Calculated properties

| compound | case | method | relative energy E_rel (reference: R3m structure) [meV per atom] |
|---|---|---|---|
| 4H-SiC | started as P63mc | GFN1-xTB (tight binding) | -651.5 |